Computed values

| formula | symmetry | system | method | remark | result |
|---|---|---|---|---|---|
| Be2 S1 Se4 Zn3 | No. 8 | (010)-oriented surface, 3.8 Å thick layer | HSE06 | - | surface energy 0.27 J/m2 |
| Ca1 Co1 Ru1 Si2 | No. 119 | (100)-oriented surface, 12.0 Å thick layer | HSE06 | - | density of states within about 0.2 eV of the Fermi level 0.376 states/eV per atom |
| Rb2NaAs | P63/mmc | - | r2SCAN+D4 | - | calculated smallest direct gap 0.480 eV |
| C6 Si3 Ta2 Ti1 | No. 156 | B dopant on a C site (site 5 of 6), 1 out of 18 | LDA | doubtful: it includes the strain energy of another functional's geometry | substitution energy 1.34 eV |
| Ge1 Ta1 Y1 | No. 129 | (100)-oriented surface, 8.0 Å thick layer | HSEsol+SOC | doubtful: it includes the strain energy of another functional's geometry | surface energy 2.01 J/m2 |
| Ag1 La1 O1 | No. 129 | Au dopant on an Ag site, 1 out of 8 | r2SCAN | - | substitution energy -0.87 eV |
| MnP-type PdSi | No. 62 | In dopant on a Si site, 1 out of 16 | r2SCAN | - | mean distance from the doped site to its 8 nearest neighbours 2.719 Å; change in volume per atom 1.771 % |
| mu-Ta$_6$Co$_7$ | - | - | EAM (force field) | - | volume 14.0 Å³/atom |
| ordered W$_{0.75}$Mo$_{0.25}$ | No. 123 | neutral antisite W on the Mo sublattice, 32 atoms per supercell | r2SCAN | - | mean outward shift of the defect site's first shell of neighbours 0.003 Å; largest shift of a host atom 0.003 Å |
| Fe1 Hf4 Pt1 | No. 124 | neutral O in an interstitial position, 24 atoms per supercell | r2SCAN | - | density of states within about 0.4 eV of the Fermi level 0.872 states/eV per atom |
| Ga1 Rh3 | No. 59 | (100)-oriented surface, 6.6 Å thick layer | r2SCAN+SOC | - | density of states within about 0.2 eV of the Fermi level 1.128 states/eV per atom |
| S1 Se1 | No. 1 | Cl dopant on a Se site (site 1 of 3), 1 out of 12 | MS0 | - | net spin moment of the cell 0.999 μB; largest spin moment on one atom 0.406 μB |
| As4 Ga7 P1 Sb2 | No. 5 | neutral Sb vacancy (site 1 of 2), 28-atom supercell, referenced to the pure elements | HSE06 | doubtful: it includes the strain energy of another functional's geometry | formation energy 2.90 eV |
| Zr3Pd12In | P4/mmm | - | vdW-DF2 | - | density of states within about 0.4 eV of the Fermi level 0.158 states/eV per atom |
| Ga2 Ni1 Pt1 Sr1 | No. 129 | - | HISS | - | density of states within about 0.4 eV of the Fermi level 0.375 states/eV per atom |
| Ba2 Ir1 O6 | No. 225 | (110)-oriented surface, 8.6 Å thick layer | r2SCAN | - | work function 5.35 eV |
| spodumene (LiAlSi$_2$O$_6$) | - | (001)-oriented surface, 7.4 Å thick layer | PBEsol | - | ionization energy 6.23 eV |
| Ta2TiO6 | P42/mnm | neutral Ta-on-Ti antisite, 36-atom cell | HSE06 | - | density of states within about 0.4 eV of the Fermi level 0.041 states/eV per atom; spin polarisation near the Fermi level -36.37 %; net spin moment of the cell 1 μB; largest spin moment on one atom 0.766 μB |
| As1 Ga1 In1 N1 | No. 156 | - | SevenNet-0 (machine-learned potential) | without LO-TO splitting | highest zone-center phonon frequency 398 cm-1 |
| Ti3Cu6Al | Amm2 | Co substituting for Cu (site 6 of 6), 16.7% Co | GAM | - | density of states within about 0.4 eV of the Fermi level 0.686 states/eV per atom; spin polarisation near the Fermi level 13.45 %; net spin moment of the cell 0.510 μB; largest spin moment on one atom 0.869 μB |
| Ca2 Cr1 O6 Sb1 | No. 14 | - | MACE-MPA-0 (machine-learned potential) | - | volume 12.0 Å³/atom |
| In2 Se1 | - | slab cut parallel to the (001) plane, thickness ≈ 9 Å, Li substituted for the outermost In | HSE12s | - | density of states within about 0.2 eV of the Fermi level 0.095 states/eV per atom |
| Ca1 O6 Sr2 W1 | No. 14 | S dopant on an O site (site 1 of 3), 1 out of 24 | LDA | doubtful: it includes the strain energy of another functional's geometry | substitution energy 4.11 eV |
| Hf1 Te1 | No. 129 | atomically thin sheet, layer count 2 | r2SCAN+D3(BJ) | - | mean distance to the nearest neighbour 2.938 Å; height between the outermost atoms 11.69 Å; mean spacing of the layers 7.295 Å |
| Fe1 Mn4 Ni4 Pt1 | - | slab cut parallel to the (110) plane, ~9 Å thick, indexed on the ordered crystal's axes, outermost Mn replaced by Co | r2SCAN | - | net magnetic moment 2.05 μB/atom |
| Ag3 Ba1 Sb2 | No. 12 | - | PET-OMAD-S (machine-learned potential) | - | formation energy -0.39 eV/atom |
| Al1 Ir1 Mo4 Nb2 | No. 6 | neutral Nb vacancy (site 1 of 2), 32-atom supercell, referenced to the pure elements | r2SCAN+SOC | doubtful: it includes the strain energy of another functional's geometry | formation energy 3.19 eV |
| H1 Na1 Se1 | No. 40 | - | AFQMC | - | cohesive energy 2.723 eV/atom |
| Al5PSb2As2 | Cm | - | SCAN | - | mean electron effective mass 0.34 m_e |
| Ir2 Si1 | No. 62 | (001)-oriented surface, 11.5 Å thick layer | HSE06 | - | calculated band gap 0.00 eV |
| Ca5Sn2Sb | I4/mcm | neutral Sn-on-Ca antisite (9-fold site), 32-atom cell, from the pure elements | SevenNet-0 (machine-learned potential) | - | formation energy 0.69 eV |
| Co1 P2 Ru1 | No. 11 | - | r2SCAN+rVV10 | - | calculated band gap 0.00 eV |